Calculated properties

Crystal & Space group & System & Functional & Remark & Result \\
\hline
BaCuAs2 & Cmcm & on the lattice of BaPdAs2 & SevenNet-l3i5 (machine-learned potential) & - & lowest optical phonon frequency at Γ (imaginary shown as negative) -35.09 cm-1 \\
Zr2SnS5Se & P3m1 & - & PET-OMAD-S+D3(BJ) (machine-learned potential) & - & lowest optical phonon frequency at Γ (imaginary shown as negative) 32.62 cm-1 \\
Ga3AlN4 & I-42m & -4.5% uniaxial strain along [001] & DFT-PBEsol & - & lowest optical phonon frequency at Γ (imaginary shown as negative) 207.2 cm-1 \\
BaIrGe & P4/nmm & - & SevenNet-0 (machine-learned potential) & - & lowest optical phonon frequency at Γ (imaginary shown as negative) -40.02 cm-1 \\
GeSc$_{2}$Te$_{4}$ & R$\bar{3}$m & +1.5% (0001) biaxial strain, out-of-plane dimension fixed & DFT (LDA) & - & lowest optical phonon frequency at Γ (imaginary shown as negative) 43.89 cm-1 \\
V4B2SnGe & P-6m2 & - & PET-MAD-S 1.6 (machine-learned potential) & - & lowest optical phonon frequency at Γ (imaginary shown as negative) 96.02 cm-1 \\
Al$_{2}$InP$_{3}$ & P6$_{3}$22 & -3.6% (10$\bar{1}$0) biaxial strain, out-of-plane dimension fixed & GFN1-xTB (tight binding) & - & lowest optical phonon frequency at Γ (imaginary shown as negative) 85.09 cm-1 \\
SbO & P$\bar{3}$m1 & - & HSE06+D3(BJ) & - & lowest optical phonon frequency at Γ (imaginary shown as negative) -234.1 cm-1 \\
CdYAsSe & R3m & - & PET-OMat-S (machine-learned potential) & - & lowest optical phonon frequency at Γ (imaginary shown as negative) 21.86 cm-1 \\
KCaBN$_{2}$ & I$\bar{4}$m2 & - & DFT-PBEsol & - & lowest optical phonon frequency at Γ (imaginary shown as negative) 97.15 cm-1; average high-frequency dielectric constant 3.062; zero-frequency electronic refractive index (directional average) 1.750 \\
RbK2NaCl4 & P2/m & - & DFT-PBEsol & - & lowest optical phonon frequency at Γ (imaginary shown as negative) 52.79 cm-1; average high-frequency dielectric constant 2.431; zero-frequency electronic refractive index (directional average) 1.559 \\
W2NiAl3 & R-3m & - & EAM (force field) & doubtful: it relaxed to a cell whose proportions differ from the given one's by over 8% & lowest optical phonon frequency at Γ (imaginary shown as negative) 69.01 cm-1 \\
BaCaSe2 & P63/mmc & - & DFT-PBEsol & - & lowest optical phonon frequency at Γ (imaginary shown as negative) 53.58 cm-1; orientation-averaged phonon thermal conductivity at 300 K 3.809 W m-1 K-1; basal-plane (⊥ c) lattice thermal conductivity at T = 300 K 3.713 W m-1 K-1; lattice thermal conductivity κ$_{L}$ along c at 300 K 4.002 W m-1 K-1; average lattice thermal conductivity of the isotopically pure crystal at 300 K 3.909 W m-1 K-1 \\
K$_{2}$Li$_{2}$TiSe$_{4}$ & C222 & - & SevenNet-0 (machine-learned potential) & - & lowest optical phonon frequency at Γ (imaginary shown as negative) 23.36 cm-1 \\
CsKLiP & R3m & - & PET-OMat-S (machine-learned potential) & - & lowest optical phonon frequency at Γ (imaginary shown as negative) 66.34 cm-1 \\
InGa$_{5}$BAs$_{7}$ & R3m & uniaxial strain ε = +3% along [0001] & PET-OMAD-S+D3(BJ) (machine-learned potential) & - & lowest optical phonon frequency at Γ (imaginary shown as negative) 30.06 cm-1 \\
TiMo$_{2}$Pt & Ama2 & - & EAM (force field) & - & lowest optical phonon frequency at Γ (imaginary shown as negative) 83.18 cm-1 \\
Li$_{3}$Sc$_{3}$Ag$_{3}$Al$_{2}$Ga & Imm2 & +1% (001) biaxial strain, out-of-plane dimension fixed & PET-MAD-S 1.6 (machine-learned potential) & - & lowest optical phonon frequency at Γ (imaginary shown as negative) 52.56 cm-1 \\
PdPtH$_{6}$ & R$\bar{3}$ & +1.6% biaxial strain parallel to (10$\bar{1}$0) & DFT-HSE06 & - & lowest optical phonon frequency at Γ (imaginary shown as negative) 149.1 cm-1 \\
NaBiS$_{2}$ (sodium bismuth sulfide) & Pm & - & PET-OMat-S (machine-learned potential) & - & lowest optical phonon frequency at Γ (imaginary shown as negative) 69.49 cm-1; orientation-averaged phonon thermal conductivity at 300 K 2.006 W m-1 K-1; average lattice thermal conductivity of the isotopically pure crystal at 300 K 2.017 W m-1 K-1 \\
InAl$_{3}$Sb$_{4}$ & P3m1 & +1% biaxial strain parallel to (11$\bar{2}$0) & DFT-PBEsol & - & lowest optical phonon frequency at Γ (imaginary shown as negative) 31.86 cm-1 \\
Au3Cu & Pm-3m & +2% biaxial strain in the (110) plane & EAM (force field) & - & lowest optical phonon frequency at Γ (imaginary shown as negative) 71.60 cm-1 \\
Pb$_{2}$SnCl$_{6}$ & R$\bar{3}$m & - & rVV10 & - & lowest optical phonon frequency at Γ (imaginary shown as negative) 20.85 cm-1 \\
YInSe$_{2}$ & R3m & - & DFT-PBEsol & - & lowest optical phonon frequency at Γ (imaginary shown as negative) 47.84 cm-1 \\
AlInGaBAs$_{4}$ & Pm & external pressure of 3 GPa & DFT-PBEsol & - & lowest optical phonon frequency at Γ (imaginary shown as negative) 46.12 cm-1 \\
wolframite-type nickel molybdate & - & uniaxial strain ε = +1.2% along [100] & DFT-PBEsol & not the ground state & lowest optical phonon frequency at Γ (imaginary shown as negative) 112.5 cm-1 \\
Ba$_{4}$Hf$_{3}$SnO$_{12}$ & P4/mmm & - & DFT-r2SCAN & - & lowest optical phonon frequency at Γ (imaginary shown as negative) 59.13 cm-1; average high-frequency dielectric constant 4.308; zero-frequency electronic refractive index (directional average) 2.075; n$_{e}$ − n$_{o}$ 0.006 \\
BeAg2GeS4 & I-42m & on the lattice of BeAg2SnS4 & DFT (LDA) & - & lowest optical phonon frequency at Γ (imaginary shown as negative) 58.55 cm-1 \\
In$_{2}$AlGaPAs$_{3}$ & Cm & - & SevenNet-0+D3(BJ) (machine-learned potential) & - & lowest optical phonon frequency at Γ (imaginary shown as negative) 71.81 cm-1 \\
HfZrZnGa & I$\bar{4}$m2 & - & DFT-HSE06 & - & lowest optical phonon frequency at Γ (imaginary shown as negative) 137.7 cm-1 \\
AuGa & P6$_{3}$/mmc & in the AuSn lattice & DFT-r2SCAN & - & lowest optical phonon frequency at Γ (imaginary shown as negative) -43.19 cm-1 \\
RbK2ReO4 & I-4 & +1.6% biaxial strain in the (001) plane, other dimensions held & DFT-PBEsol & - & lowest optical phonon frequency at Γ (imaginary shown as negative) 72.69 cm-1 \\